First-principles data

compound; space group; system; method; remark; result
Ag5AuCu2; I4/mmm; -; r2SCAN meta-GGA; -; "c-axis resistivity due to electron-phonon scattering at 300 K 3.388 μΩ·cm; 300 K electron mean free path 29.84 nm"
MgY2Cu; P4/mmm; -; r2SCAN meta-GGA; -; "c-axis resistivity due to electron-phonon scattering at 300 K 29.58 μΩ·cm; dimensionless electron–phonon coupling λ_el-ph 0.364; 300 K electron mean free path 5.584 nm"
MoVCu2Ge4; P4mm; -; r2SCAN meta-GGA; -; "c-axis resistivity due to electron-phonon scattering at 300 K 110.2 μΩ·cm; dimensionless electron–phonon coupling λ_el-ph 0.450; 300 K electron mean free path 3.754 nm"
Ca2In; I4/mmm; -; r2SCAN meta-GGA; -; "c-axis resistivity due to electron-phonon scattering at 300 K 20.32 μΩ·cm; 300 K electron mean free path 7.269 nm"
TaCu2; I4/mmm; -; r2SCAN meta-GGA; -; c-axis resistivity due to electron-phonon scattering at 300 K 26.69 μΩ·cm
P4ReTaW2; P-6m2; -; r2SCAN meta-GGA; doubtful; c-axis resistivity due to electron-phonon scattering at 300 K 41.88 μΩ·cm
C2SnZnZr4; P-6m2; -; DFT (PBEsol); doubtful; "c-axis resistivity due to electron-phonon scattering at 300 K 567.5 μΩ·cm; dimensionless electron–phonon coupling λ_el-ph 0.963"
Au2BaGa2Mg; P-3m1; -; r2SCAN meta-GGA; doubtful; c-axis resistivity due to electron-phonon scattering at 300 K 604.7 μΩ·cm
Mg4IrPtSi2; P-6m2; on the lattice of Mg4IrPtAl2; DFT (PBEsol); doubtful; c-axis resistivity due to electron-phonon scattering at 300 K 332.7 μΩ·cm
ZrZnCu; P-6m2; -; DFT (PBEsol); doubtful; c-axis resistivity due to electron-phonon scattering at 300 K 20.42 μΩ·cm
Zn5AuCu2; I4/mmm; on the lattice of Pd5AuCu2; r2SCAN meta-GGA; -; c-axis resistivity due to electron-phonon scattering at 300 K 6.842 μΩ·cm
Sc4IrPd3; P4/mmm; -; DFT (PBEsol); -; "c-axis resistivity due to electron-phonon scattering at 300 K 13.16 μΩ·cm; dimensionless electron–phonon coupling λ_el-ph 0.302; 300 K electron mean free path 8.268 nm"